{"formula": "(111)-oriented fluorite-type NiSi₂ surface", "case": "thickness t = 15.6 Å", "xc": "PBEsol", "work function [eV]": 4.62, "measured": "NiSi2 (Fm-3m): work function 5.03 eV"}